DFT results

The (100) surface of UCu2Si2 (space group I4/mmm) (5.8 Å film) was studied in MACE-MPA-0 (machine-learned potential), where its surface energy per unit area equals 1.66 J/m².